Calculated properties

[BEEF-vdW] TiMo2TaSi4 (Pmm2): density of states within about 0.2 eV of the Fermi level = 0.437 states/eV per atom
[revTPSS] ScAgNiGa intermetallic (#216): density of states within about 0.2 eV of the Fermi level = 0.581 states/eV per atom, mean Fermi velocity = 4.450 10⁵ m/s
[r2SCAN meta-GGA] MnFe2 intermetallic (#69), (001) biaxial strain, ε = +1.6%: density of states within about 0.2 eV of the Fermi level = 0.814 states/eV per atom, mean Fermi velocity = 3.478 10⁵ m/s, spin polarisation near the Fermi level = 48.36 %, largest spin moment on one atom = 2.432 μB
[r2SCAN-L] Cd3SnSeTe3 (#160), same cell size and shape as Mg3SnSeTe3: density of states within about 0.2 eV of the Fermi level = 0.149 states/eV per atom
[OFR2] NiZn2Al intermetallic (#194): density of states within about 0.2 eV of the Fermi level = 0.251 states/eV per atom
[DFT (PBEsol)] Au2InBi intermetallic (#123), uniaxial strain ε = -2.25% along [100]: density of states within about 0.2 eV of the Fermi level = 0.428 states/eV per atom, energy relative to the unstrained cell = 0.025 meV/atom, uniaxial stress, positive in tension = 0.197 GPa
[vdW-DF2] LaRuSi2 (Cmcm): density of states within about 0.2 eV of the Fermi level = 0.717 states/eV per atom
[r2SCAN meta-GGA] HfCrN (P4/nmm), +1% uniaxial strain along [001]: density of states within about 0.2 eV of the Fermi level = 0.471 states/eV per atom, energy relative to the unstrained cell = 1.132 meV/atom, uniaxial stress, positive in tension = 3.562 GPa
[HSE06 hybrid DFT] titanium vanadium chromium nitride (Ti3VCrN5) (#160), (0001) biaxial strain, ε = +1% (remark: doubtful: the cell isn't fully relaxed): density of states within about 0.2 eV of the Fermi level = 0.210 states/eV per atom, spin polarisation near the Fermi level = -31.02 %, largest spin moment on one atom = 2.533 μB, energy relative to the unstrained cell = 3.552 meV/atom, mean in-plane stress, positive in tension = 5.948 GPa
[vdW-DF3-opt1] TiAl2 intermetallic (#65): density of states within about 0.2 eV of the Fermi level = 0.434 states/eV per atom
[DFT (PBEsol)] Cu6Sn intermetallic (#166): density of states within about 0.2 eV of the Fermi level = 0.289 states/eV per atom
[SCAN] silver silicide (Ag2Si3) (#164): density of states within about 0.2 eV of the Fermi level = 0.259 states/eV per atom
[r2SCAN meta-GGA] NbW2Ge2Si4 (Fmm2), -2.25% uniaxial strain along [010]: density of states within about 0.2 eV of the Fermi level = 0.269 states/eV per atom, energy relative to the unstrained cell = 10.50 meV/atom, uniaxial stress, positive in tension = -10.78 GPa
[r2SCAN meta-GGA] ordered FrCuBr1.5Cl1.5 (#166): density of states within about 0.2 eV of the Fermi level = 0.354 states/eV per atom
[DFT (PBEsol)] Sr2IrPtGa4 intermetallic (#38), (001) biaxial strain, ε = -1.5%: density of states within about 0.2 eV of the Fermi level = 0.474 states/eV per atom, energy relative to the unstrained cell = 4.794 meV/atom, mean in-plane stress, positive in tension = -2.299 GPa
[BEEF-vdW] barium aluminum tin oxide (BaAl2SnO6) (#123), external pressure of 8 GPa: density of states within about 0.2 eV of the Fermi level = 0.219 states/eV per atom
[HSE06 hybrid DFT] Mo4AlGeC2 (P-6m2), +1.2% biaxial strain in the (10-10) plane: density of states within about 0.2 eV of the Fermi level = 0.446 states/eV per atom, energy relative to the unstrained cell = 4.924 meV/atom, mean in-plane stress, positive in tension = 4.897 GPa
[TPSS] ordered Mg0.5Zn1.5CuSi (#156): density of states within about 0.2 eV of the Fermi level = 0.275 states/eV per atom
[LDA (VWN)] Ni4CuIn (F-43m): density of states within about 0.2 eV of the Fermi level = 0.954 states/eV per atom
[DFT (PBEsol)] ZrNbSi2As2 (#99): density of states within about 0.2 eV of the Fermi level = 0.256 states/eV per atom, shear modulus (Hill average) = 99.73 GPa, Young's modulus (Hill average) = 244.5 GPa, elastic constant C11 = 260.4 GPa, elastic constant C12 = 88.40 GPa, elastic constant C13 = 85.41 GPa
[HSE06 hybrid DFT] CrIr3 intermetallic (#221), +1.5% shear, axes [110] and [001]: density of states within about 0.2 eV of the Fermi level = 0.517 states/eV per atom, spin polarisation near the Fermi level = 40.81 %, largest spin moment on one atom = 2.912 μB
[AM05] Ti4RuAu intermetallic (#123): density of states within about 0.2 eV of the Fermi level = 0.639 states/eV per atom
[DFT-LDA] ZrTeSe2 (#6): density of states within about 0.2 eV of the Fermi level = 0.179 states/eV per atom
[r2SCAN meta-GGA] molybdenum antimonide (Mo5Sb4) (#87): density of states within about 0.2 eV of the Fermi level = 0.575 states/eV per atom